First-principles data

crystal & symmetry & system & functional & remark & solution energy without ZPE correction [eV] & solution energy including r2SCAN zero-point energy [eV] \\
\hline
TiRu & Pm-3m, cubic & F bound to the Ti vacancy, F next to 1 Ru and 4 Ti, one Ru atom moved from its own site to a site of Ti, including the vacancy's formation, F taken from F2 gas, removed Ti referred to the pure element & r2SCAN+rVV10 on rescaled r2SCAN geometries & not checked against measurements & 2.24 & 2.27 \\